- rock-salt ZnO doped with 50 at.% Cd (cation basis), stress-free, Zn24Cd24O48 SQS supercell, one configuration: PBEsol (remark: the same calculation in HSE06 missed its lab check; an electronic state is unsure) calculated band gap (counting any defect levels) 0.00 eV
- alpha-Al2O3 (R-3c, No. 167), defect pair of H in an interstitial position and H in an interstitial position, most stable geometry for each charge state: r2SCAN (remark: not checked against measurements) lowest principal value of the elastic dipole (positive if it expands the crystal) (charge 0) 5.5 eV, middle principal value of the elastic dipole (positive if it expands the crystal) (charge 0) 8.4 eV, highest principal value of the elastic dipole (positive if it expands the crystal) (charge 0) 9.2 eV
- c-C5H6 adsorbate on the (0001) facet of Ru: detailed balance with unit sticking on optB88-vdW//rev-vdW-DF2 (remark: the same calculation in rev-vdW-DF2 missed its lab check on binding energies) log10 of the desorption rate constant in s⁻¹ (200 °C) -5.5, log10 of the desorption rate constant in s⁻¹ (300 °C) -1.5, log10 of the desorption rate constant in s⁻¹ (400 °C) 1.3
- gas-phase reaction Hf(nPr)4 → HfH(nPr)3 + propene: transition-state theory on ωB97M(2)//PBE0-D3(BJ) (remark: not checked against measurements; the saddle lies below the separated products) log10 of the high-pressure rate constant in s⁻¹ (200 °C) 0.0, log10 of the high-pressure rate constant in s⁻¹ (300 °C) 2.3, log10 of the high-pressure rate constant in s⁻¹ (400 °C) 3.9
- ZnInGaO4 (R3m, No. 160), Li in an interstitial position, ordered cell, q = +1, no phonon-electron scattering, n_def = 1e20 cm⁻³, isotropic average: PBEsol (partly with r2SCAN force constants) + T-matrix and Boltzmann transport (remark: the same calculation in r2SCAN missed its lab check on dopants that give free carriers; the defect's scattering is probably a little low; the real, disordered material conducts heat much less well; probably a little high, from the phonon mesh) reduction of the lattice thermal conductivity at 300 K 12 %, added thermal resistivity at 300 K 5.8 m K/kW
- 2H-WS2 (P63/mmc) with Ta on 12.5% of the W sites (2.3×10²¹ cm⁻³), bulk layered crystal, periodic array of neutral dopants, at the undoped r2SCAN+rVV10 lattice, no spin-orbit coupling: HSE06 on r2SCAN+rVV10 geometries (remark: this method missed its lab check) calculated change in the band gap (undoped host with as many holes in jellium) -0.065 eV, optical effective mass (undoped host with as many holes in jellium) 0.759 m_e, unscreened plasma energy (undoped host with as many holes in jellium) 2.04 eV
- reaction BC* → B* + C* on Si-terminated tetragonal WSi2(112): optB88-vdW//rev-vdW-DF2 (remark: the same calculation in rev-vdW-DF2 missed its lab check; the surface itself rearranges) activation barrier from the adsorbed reactant 1.76 eV
- diamond cubic Si (Fd-3m), interstitial Cu, net spin 0 μB at charge +1 and 1 μB at charge 0: DD-r2SCAN (remark: such values missed their lab check) relaxation energy (charge +1, from the geometry of charge 0) 0.01 eV, Huang Rhys factor (charge +1, from the geometry of charge 0) 0.26, effective phonon energy (charge +1, along the +1/0 configuration coordinate) 37 meV, relaxation energy (charge 0, from the geometry of charge +1) 0.01 eV, Huang Rhys factor (charge 0, from the geometry of charge +1) 0.26, effective phonon energy (charge 0, along the +1/0 configuration coordinate) 36 meV
- a-Ni2Si, prepared by the melt-quenching technique: PBEsol (remark: a learned potential made the glass) shortest distance from Si to the nearest Si 2.41 Å, shortest distance from Si to the nearest Ni 2.15 Å, shortest distance from Ni to the nearest Ni 2.32 Å
- a free-standing (112) film of 16 cation layers cut from tetragonal (P42/nmc) Hf0.5Zr0.5O2, indexed on a 3.6 × 3.6 × 5.2 Å cell, Hf and Zr in alternate planes, bare: r2SCAN+rVV10 (remark: not checked against measurements; it may have no barrier to the lower form; only metastable) mean cation Bader charge in cation layer 1 (counted from the surface, mean of both faces) 2.60 e, mean cation Bader charge in cation layer 2 (counted from the surface, mean of both faces) 2.64 e, mean cation Bader charge in cation layer 3 (counted from the surface, mean of both faces) 2.68 e, mean cation Bader charge in cation layer 4 (counted from the surface, mean of both faces) 2.67 e, mean cation Bader charge in cation layer 5 (counted from the surface, mean of both faces) 2.68 e, mean cation Bader charge in cation layer 6 (counted from the surface, mean of both faces) 2.68 e
- reactant complex of the gas-phase reaction CH3C(O)OH + Si(NH2)(OSiH3)3 → NH3 + Si(OSiH3)3(OC(O)(CH3)), singlet; second reactant: a molecular model of an amino group on oxide; surface modeled: silicon oxynitride: ωB97X-D3(BJ) entropy at 298 K and 1 bar relative to the separated reactants -184.8 J/(mol K), total Hirshfeld charge on the first reactant's atoms 0.01 e
- C-type Sc2O3, substitutional B impurity at the O site: DD-RSH-CAM (remark: the host's gap may be too wide) transition level above valence band (+4/+3) 4.22 eV, transition level below conduction band (+4/+3) 3.06 eV, transition level above valence band (+3/+2) 4.76 eV, transition level below conduction band (+3/+2) 2.51 eV, transition level above valence band (0/-1) 5.26 eV, transition level below conduction band (0/-1) 2.02 eV
- dissociation of adsorbed SiI3CH3 into adsorbed SiI2CH3 and an adsorbed I atom on Si-terminated PtSi(011) (axes b < a < c): r2SCAN+rVV10//rev-vdW-DF2 (remark: the same calculation in rev-vdW-DF2 missed its lab check) activation barrier from the adsorbed reactant 0.14 eV, energy of the transition state relative to the gas-phase reactant -0.61 eV
- gas-phase dissociative electron attachment e⁻ + SbH2(OMe) → SbH2⁻ + OCH3: r2SCAN-D4//ωB97X-D3(BJ) (remark: not checked against measurements) thermochemical threshold energy at 0 K 1.23 eV
- single Mo adatom on one-layer MoTe2, unreacted with the surface: PBEsol (remark: the same calculation in r2SCAN+rVV10 missed its lab check; an atom lies within the surface) binding energy against the free atom (positive if bound) 4.11 eV
- Cu(111) (one adatom), reaction CuBr(PMe3)* → CuBr(PMe3)(g) at the added Cu atom (originally bonded to 3 Cu), cell area 1.37 nm²: r2SCAN+rVV10 (remark: not checked against measurements) desorption energy of the etch product 2.28 eV
- bare, unpassivated (110) GaAs, C atom (in C2H5Zn; bonded to 3 H and C) of reacted ZnEt2 (split into C2H5Zn (on As) and C2H5 (on Ga)), adsorbate coverage of 0.74 per nm²: r2SCAN+rVV10 (remark: other products may be lower) bond length C-H 1.09 Å, bond length C-C 1.53 Å, height above the adsorbate-free surface's top heavy atom 2.6 Å
- surface reaction CH2NCH_ads → CH2NC_ads + H_ads on NiSi(010) terminated by both Ni and Si atoms (axis convention b < a < c): RPBE//rev-vdW-DF2 activation barrier from the adsorbed reactant 1.24 eV
- O-site vacancy in 1:1 In:Zn amorphous oxide (cation atomic ratio), 26 sites able to capture electrons sampled, EF − E_CBM = 0: HISS (remark: a learned potential made the glass; not checked against measurements) share of sites whose stable charge is +2 50 %, share of sites whose stable charge is 0 50 %
- amorphous InGaZnO_x (In/Ga/Zn molar ratio 4/2/3), O atom (bonded to 2 In, 1 Ga and 1 Zn at 1.98 to 2.21 Å), undefected host, quenched structure no. 4: LAK on r2SCAN geometries (remark: such values missed their lab check; a learned potential made the glass) quadrupole coupling C_Q of ¹⁷O 1.85 MHz
- near-interfacial nitrogen vacancy in the Al2O3/GaN(0001) system, GaN (000-1) N-face against Al2O3, interface 2, 0.9 Å into GaN, site bonded to 1 Al + 3 Ga: HSE06 (remark: one site in one model; not converged with the cell's size; this method missed its lab check; includes rebonding) mass-weighted displacement ΔQ between the charge states (+3/+1) 8.0 amu^½ Å
- rock-salt TiC(001) / bcc Mo(110) junction, stacking from bottom to top, 5:7 coincidence cell, strain ≤ 1.5%, close-packed rows rotated by 9° from one crystal to the next: RPBE (remark: the same calculation in r2SCAN missed its lab check; an idealized interface) work of adhesion (between the lower TiC and the upper Mo) 2.92 J/m²
- C(0001) (graphite), one impact of a neutral 5 eV Ar atom, incidence angle 45° from the surface normal, impact parameters 1.90 and 1.47 Å to two top-layer C atoms, slab at 0 K: r2SCAN molecular dynamics (remark: not checked against measurements; one trajectory, not a mean) exit angle of the reflected Ar (from the normal) 58 degrees, scattering angle of the reflected Ar (from its incident direction) 77 degrees
- gaseous Ba(dmap)2, dmap: 1-dimethylamino-2-propoxo: PBE0-D3(BJ) Ba-O distance (centre to ligand) 2.340 Å, Ba-N distance (centre to ligand) 2.874 Å, intrinsic atomic orbital charge on the central Ba 1.88 e, Bader charge on the central Ba 1.55 e
- free-standing (111) slab of polar orthorhombic (Pca21) ZrO2 with 5 cation layers, spontaneous polarization along c, (1×2) supercell, 1 O²⁻/92 Å² shifted from the − face to the + face: r2SCAN+rVV10 (remark: not checked against measurements; the k-mesh can miss a band edge) electron affinity (from the bulk band edge, polarization's positive face) 2.99 eV, electron affinity (from the bulk band edge, polarization's negative face) 2.71 eV
- the aqueous cleavage of the Si-N bond of SiF3-NHSiH3 (a cluster model of silicon nitride) by HF with H3O⁺, 3 further explicit waters, etchant at 1 mol/L, its parts already together, associative path: DLPNO-CCSD(T)/CBS//B3LYP-D4 plus ωB97M-V/SMD solvation (remark: this method missed its lab check; rough, as its top isn't a saddle; ωB97M-V's Si-N barriers are far below those from measured etch rates) Gibbs energy barrier at 25 °C (largest rise from the reactants or any minimum reached first, even off the path) 43.8 kJ/mol, log10 of the Eyring rate per bond in s⁻¹ (25 °C, 1 mol/L of preassociated etchant) 5.1
- amorphous InGaZnO_x (In/Ga/Zn molar ratio 10/1/1), In atom (bonded to 5 O; 3.81 Å from the defect) at an O vacancy holding one H (charge +1; as H on metal; the missing O was bonded to 3 In; nearest metals In at 2.1 Å, In at 2.2 Å, In at 2.3 Å, In at 3.5 Å and In at 3.8 Å): HSE06 on r2SCAN geometries (remark: such values missed their lab check, which had only other elements; a learned potential made the glass) quadrupole coupling C_Q of ¹¹⁵In 221 MHz
- peroxy linkage formed by self-trapped holes (charge state +2) in an amorphous oxide of In and Zn in the atomic ratio 2:1, on atoms within a few Å of an O site at the top of the valence band, originally bonded to Zn at 1.90 Å, Zn at 2.06 Å, In at 2.19 Å, In at 2.34 Å: HISS (remark: a learned potential made the glass; not checked against measurements, and a related check on crystals missed; a single hole may be bound too weakly; one site in one model) effective correlation energy U -1.25 eV
- nitrogen incorporated in place of oxygen in the amorphous In2O3 network, O site, first-shell In at 2.15, 2.17, 2.20 and 2.33 Å in the undefected cell: r2SCAN (remark: a learned potential made the glass; not checked against measurements, and a related check on crystals missed; a single hole may be bound too weakly; one site in one model) transition level below conduction band (+1/0) 0.61 eV, transition level below conduction band (0/-1) 0.20 eV, transition level above valence band (+1/0) 0.38 eV, transition level above valence band (0/-1) 0.79 eV
- 5-atom iridium cluster on an unsupported MoS2 monolayer with one out of 16 upper-layer S atoms missing, minimum-energy configuration found, non-reacted with the surface: PBEsol (remark: the same calculation in r2SCAN+rVV10 missed its lab check; rests on an intact structure that is metastable against reacting with the surface) energy per atom relative to the bulk metal 2.23 eV, binding energy per atom against free atoms (positive if bound) 6.14 eV
- pyrite-type SiP2 (Pa-3, No. 205), r2SCAN-relaxed structure: PBEsol product ρλ of resistivity and mean free path (constant mean free path) 29.4 ×10⁻¹⁶ Ω m²
- reaction CpH* → (Cp)* + H* on Ru/Si-terminated CsCl-type RuSi(110): harmonic transition-state theory on optB88-vdW//rev-vdW-DF2 (remark: the same calculation in rev-vdW-DF2 missed its lab check on barriers) log10 of the forward rate constant in s⁻¹ (200 °C) 4.2, log10 of the forward rate constant in s⁻¹ (300 °C) 5.9, log10 of the forward rate constant in s⁻¹ (400 °C) 7.1, log10 of the backward rate constant in s⁻¹ (300 °C, per site at unit coverages) 7.1, log10 of the reaction probability per collision from the gas (300 °C) -1.6